Simulation summary

gaseous CoBr(CO), name: bromo(carbonyl)cobalt; binary-encounter-Bethe (BEB) theory on G0W0 levels//ωB97X-D3(BJ) (remark: not checked against measurements); peak electron-impact TICS: 10.8 Å²; energy of the electron-impact ionisation cross-section maximum: 86 eV
adsorbed PF₃ on Al/Ru-terminated RuAl(110); optB88-vdW//rev-vdW-DF2 (remark: the same calculation in rev-vdW-DF2 missed its lab check); surface binding energy of the adsorbate, Eb (negative if bound): -2.02 eV; reaction energy to form it from the gases HF, PH₃ and H₂: -3.56 eV
gas-phase silyl-transfer TS leading from the reactants ZnCl₂ and Si₂Cl₆ to the products Zn(SiCl₃)Cl and SiCl₄, singlet reaction channel; ωB97X-D3(BJ); Mayer bond order for the additional inter-reactant Zn-Si bond: 0.21; q_Hirshfeld (first reactant fragment): 0.02 e
c-In₂O₃, P_O, charge +2, spin 1/2, about C1 symmetry, nucleus: O with 1 P at 1.61 Å and 2 In at 2.25 to 2.26 Å, 1.61 Å from the atom with the most spin; r²SCAN on HSE06 geometries (remark: this charge is never the stable one); ¹⁷O NQCC: 6.15 MHz; atomic spin population (Voronoi partitioning): 0.106 electrons
β-Si₃N₄(0001) with mixed NH₂ (6.0 per nm²) and NH (6.0 per nm²) termination, reaction N-SiH2(NEt2)* + NH2 → N-SiH(NH2)(NEt2)* + H (ligand's substitution by a radical; following N-H* + SiH2(NEt2)2 → N-SiH2(NEt2)* + HNEt2; the grafted Si is bonded to one NH of the surface), 1.50 nm² surface cell; HSE06-D3(BJ)//r²SCAN+rVV10 with a ωB97M-V cluster correction (remark: not checked against measurements; a barrierless path may exist; a higher saddle may lie on the way; a lower path may exist); ETS relative to separated reactants: 0.12 eV; activation energy of the reverse reaction starting from the adsorbed products: 0.93 eV
InP (F-43m) with Mn on 3.12% of the In sites (6.1×10²⁰ cm⁻³), periodic array of neutral dopants, at the undoped r2SCAN+rVV10 lattice, site symmetry -43m, no spin-orbit coupling; r2SCAN (remark: not checked against measurements); change in energy with doping of the lowest level split from the top of the valence band, for majority spin: -0.453 eV; spectral weight of the lowest level of the split valence band edge (majority spin): 18 %; doping-induced energy shift of the second-lowest VBM sublevel, majority spin: 0.231 eV; majority-spin spectral weight of the second-lowest VBM sublevel: 81 %
rutile SnO₂, In_Sn–In_Sn complex, charge 0, spin 1, about Cs symmetry, nucleus: O with 2 Sn at 2.16 to 2.18 Å and 1 In at 2.30 Å, 3.33 Å from the atom with the most spin; HSE06; smallest-magnitude principal value of the ¹⁷O hyperfine tensor: 39.8 MHz; principal component of A(¹⁷O) with the second-largest magnitude: 40.5 MHz; principal component of A(¹⁷O) with the largest absolute value: -157 MHz; core-polarization contribution to the ¹⁷O isotropic hyperfine coupling constant: 56.4 MHz
c-Si, Au_Si–Naᵢ complex, spin-polarized, total moment 1 μB at charge state +1 and 0 μB at charge state 0; r2SCAN (remark: the spin is unsure; this method missed its lab check); (1+/0) charge transition level above the VBM: 0.15 eV; (1+/0) charge transition level below the CBM: 0.62 eV